{"formula": "5-atom Ru cluster on TiN(111), with a full layer of O in the places of the next N, and H on one O in three", "case": "lowest heaped or upright form", "xc": "r²SCAN+rVV10", "remark": "an idealized termination", "minimum Ru-Ru interatomic distance in the cluster [angstrom]": 2.23, "shortest distance to a surface O atom [angstrom]": 2.04, "Q_Bader of the cluster [e]": 0.52, "m_s of the cluster (Hirshfeld, net) [μ_B]": 1.3, "cluster/support interaction energy with the isolated cluster kept at its adsorbed geometry (positive for attraction) [eV]": 3.34}
{"formula": "Ru_6/c-TaN(100) (clean surface, distorted cubic substrate)", "case": "lowest flat-lying form", "xc": "DFT-PBEsol", "remark": "a soft, vacancy-free slab, unlike the real crystal", "minimum Ru-Ru interatomic distance in the cluster [angstrom]": 2.47, "shortest distance to a surface N atom [angstrom]": 1.97, "Q_Bader of the cluster [e]": -1.72, "m_s of the cluster (Hirshfeld, net) [μ_B]": 0.0, "cluster/support interaction energy with the isolated cluster kept at its adsorbed geometry (positive for attraction) [eV]": 17.10}